Task: estimate the r2SCAN on HSE06 geometries result for Fe_{Mg} in B1 magnesium oxide (charge 0, spin 2, about C2h symmetry, nucleus: Fe with 6 O at 2.12 to 2.15 Å, part of the defect and with the most spin) (remark: transition-metal guests' couplings missed their lab check; the orbital term is left out, and may be large).
Answer: isotropic ⁵⁷Fe hyperfine coupling constant A_iso -17.2 MHz and anisotropic ⁵⁷Fe hyperfine coupling constant b (A∥ = a + 2b) 5.38 MHz

Q: What does r2SCAN on HSE06 geometries give for Fe_{Ge} in rutile germanium dioxide (charge +1, spin 3/2, about D2h symmetry, nucleus: Fe with 6 O at 1.84 to 1.88 Å, part of the defect and with the most spin) (remark: transition-metal guests' couplings missed their lab check; the orbital term is left out, and may be large)?
A: The isotropic ⁵⁷Fe hyperfine coupling constant A_iso is -11.8 MHz and the anisotropic ⁵⁷Fe hyperfine coupling constant b (A∥ = a + 2b) is 0.90 MHz.

Q: What does DD-PBE0 on HSE06 geometries give for Fe_{Si} in zinc-blende Si₀.₅Ge₀.₅ (an ordered alloy, charge -2, spin 2, about Td symmetry, nucleus: Fe with 4 Ge at 2.43 Å, part of the defect and with the most spin) (remark: transition-metal guests' couplings missed their lab check; the orbital term is left out, and may be large)?
A: The isotropic ⁵⁷Fe hyperfine coupling constant A_iso is -5.43 MHz and the anisotropic ⁵⁷Fe hyperfine coupling constant b (A∥ = a + 2b) is 0.00 MHz.